crystal  symmetry  case  method  remark  result
Mo2S2Sb (10-1) surface  P21/m, #11  Sb termination above S  r2SCAN meta-GGA  -  half the trace of the surface stress tensor (tensile positive) 1.4 N/m
F6Ni3O6Sb4 (110) surface  I-43m, #217  half a layer of Ni2F2 termination above Sb  r2SCAN+U  -  occupied surface-state energy relative to the VBM 0.13 eV; bulk CBM minus lowest unoccupied surface-state energy 0.43 eV; half the trace of the surface stress tensor (tensile positive) 0.4 N/m
monoclinic tungsten trioxide  P21/c, #14  oxygen monovacancy, Wyck. 4e, frac. coords [0.22, 0.04, 0.51]  DD-RSH-CAM  further charges may be stable  (2+/+) double donor level above the valence band 3.23 eV; (2+/+) double donor level below the conduction band 0.51 eV
4H-zinc sulfide  -  chlorine substitutional on sulfur, on the 2b lattice site, (x, y, z) = (1/3, 2/3, 0.44)  r2SCAN with HSE06 band edges  further charges may be stable  (+/-) transition level above the valence band 3.28 eV; (+/-) transition level below the conduction band 0.12 eV
AgC2O2  P21/c, #14  -  r2SCAN+rVV10  -  E above hull 432 meV atom⁻¹; cohesive energy per atom 5.26 eV atom⁻¹; ρ_calc 4.61 g/cm3
AsSe2 (110) surface  C2/m, #12  As termination above Se  r2SCAN+rVV10  -  shift of the outer As atoms toward the vacuum, relative to the slab midplane -0.16 Å
Cd3S2Se  Fdd2, #43  lithium substitutional on cadmium, at (0.01, 0.42, 0.51) on the 16b Wyckoff position  r2SCAN+rVV10 with HSE06 band edges  further charges may be stable  emission FWHM at 300 K for electron capture in charge state 0 0.41 eV
MnSiF6 (manganese fluorosilicate)  R-3, #148  (0001) facet, half a layer of Mn termination above 3 F, from the bulk band edges  r2SCAN+U  -  IP 8.6 eV
CaCrO4  I41/amd  (100) surface, ending in O over CaCrO2  r2SCAN meta-GGA  -  occupied surface-state energy relative to the VBM 0.18 eV; half the trace of the surface stress tensor (tensile positive) 0.7 N/m
Bi5Fe2O12  C2/m, #12  -  r2SCAN meta-GGA  -  ΔHf -1.3 eV atom⁻¹
STe4Zn5 (100) surface  Imm2, #44  STe4Zn5 termination above STe4Zn5, from the bulk band edges  HSE06 hybrid DFT  -  IP 5.5 eV
O4Se3Sr4  Pm, #6  strontium monovacancy, Wyckoff position 2c at (0.75, 0.28, 0.5), growth conditions giving the defect its lowest formation energy  r2SCAN with HSE06 band edges  further charges may be stable  formation energy with the Fermi level at midgap 1.02 eV
Al7N8Sc  Cm, #8  aluminum monovacancy, Wyckoff position 2a (0.51, 0, 0.01)  r2SCAN with HSE06 band edges  further charges may be stable  (3+/2+) triple donor level above the valence band 1.18 eV; (3+/2+) triple donor level below the conduction band 4.17 eV; (2+/0) transition level above the valence band 1.35 eV; (2+/0) transition level below the conduction band 4.00 eV; (0/-) acceptor level above the valence band 1.52 eV; (0/-) acceptor level below the conduction band 3.83 eV
orthorhombic magnesium metasilicate perovskite  -  phosphorus substitutional on silicon, at the chemical potential limit most favorable to the defect  r2SCAN with HSE06 band edges  -  formation energy in the +1 charge state with the Fermi level at the valence band maximum -1.80 eV; formation energy in the 0 charge state with the Fermi level at the valence band maximum 4.20 eV; formation energy in the -1 charge state with the Fermi level at the valence band maximum 9.47 eV
wurtzite cadmium sulfide  P63mc, #186  nitrogen substitutional on sulfur  HSE06 hybrid DFT  -  emission FWHM at 300 K for electron capture in charge state 0 0.42 eV
AuV2S4  Imm2  (010) surface, ending in 2 S over 2 V, from the bulk band edges  r2SCAN meta-GGA  -  IP 6.1 eV